{"compound": "VPd9Sb2", "space_group": "P4/mmm", "method": "r2SCAN meta-GGA", "volume per atom [Å3/atom]": 15.7}
{"compound": "Ag1 Au3 Pd3", "space_group": "P63/m", "method": "r2SCAN meta-GGA", "optical absorption per unit volume of a small spherical particle in water between 400 and 700 nm [μm²/μm³]": 19, "optical absorption per unit volume of a small spherical particle in water between 700 and 1350 nm [μm²/μm³]": 5.2}